compound	space group	case	theory	remark	length of the most stretched Nb–N bond at 12.5% tensile strain [Å]	length of the most stretched Nb–N bond at 15% tensile strain [Å]
NbN	Fm-3m	under a constant hydrostatic tension of 2 GPa, in tension along [100], other stresses relaxed, stress and strain counted from the hydrostatic state	r²SCAN	in r2SCAN the structure is unstable, or nearly so, even before it's strained	2.486	2.542